Ta5W4Pd (P4/mmm, tetragonal), (110) facet, slab thickness = 9.1 Å by DFT-HSE06 => N(E) within ~0.2 eV of EF 0.551 states/eV per atom
Rb2PdO2 (Cmc2_1, orthorhombic), (010) facet, slab thickness = 22.3 Å by DFT-HSE06 => electron affinity (EA) 1.35 eV
La2Pd2Sn (P4/mbm), (100) surface, 15.6 Å film by DFT-HSE06 (remark: doubtful: it includes the strain energy of another functional's geometry) => surface energy γ 1.14 J/m2
ordered Cd0.25Zn0.75Te (P-4m2, tetragonal), Cl at the Te position (next to 2 Cd and 2 Zn), site fraction 1/16 by DFT-HSE06 => computed widest gap in the density of states around EF 1.431 eV, computed gap between the highest occupied and lowest unoccupied levels 0.000 eV
Pd2AsTe (P-6m2, hexagonal), (11-20) facet, slab thickness = 6.0 Å by DFT-HSE06 => WF 4.94 eV
La4Ni3Bi8 (P-4m2, tetragonal), Sn at the Bi position (site 2 of 4), site fraction 1/16 by GAM => N(E) within ~0.4 eV of EF 0.788 states/eV per atom
Ag5SF4 (I4/m, tetragonal), (110) facet, slab thickness = 11.0 Å by DFT-PBEsol => average nearest-neighbor distance 2.217 Å, distance between the top and bottom atomic planes of the slab 10.33 Å, minimum atomic pair distance r_min 2.074 Å
NbWSi3C5 (P3m1, trigonal), neutral C vacancy (site 3 of 5), 40-atom host supercell by HSEsol => N(E) within ~0.4 eV of EF 0.260 states/eV per atom
TiV2WN2 (Imm2, orthorhombic) by DFT-r2SCAN => heat of formation -0.89 eV per atom
KRb3CdP2 (R3m) by r2SCAN+D3(BJ) => computed energy gap 1.02 eV
CoPt2 (P-62m, hexagonal), (10-10) facet, slab thickness = 18.9 Å by DFT-r2SCAN => N(E) within ~0.2 eV of EF 0.763 states/eV per atom, spin polarization near the Fermi level -63.01 %, maximum site-projected spin moment 2.310 Bohr magnetons
Mo2CoNi (I4/mmm, tetragonal), (100) facet, slab thickness = 3.7 Å by SevenNet-0 (machine-learned potential) => surface energy γ 2.16 J/m2
ordered PbSnSe0.5Te1.5 (C2/m, monoclinic), (010) facet, slab thickness = 6.7 Å by DFT-r2SCAN => average nearest-neighbor distance 2.960 Å, distance between the top and bottom atomic planes of the slab 4.585 Å, minimum atomic pair distance r_min 2.756 Å
In3PAs2 (P2_1, monoclinic), neutral In vacancy (site 2 of 3), 24-atom host supercell by DFT-r2SCAN => mean outward relaxation of the nearest neighbours around the defect -0.165 Å, largest host-atom relaxation distance 0.280 Å
InGa3Al8As12 (Cm) by SCAN => hole eff. mass (directional harmonic avg.) 0.212 m₀
Zr2Ir2SiGe (Pmn21) by SevenNet-0 (machine-learned potential) => atomic volume 16.8 A^3/atom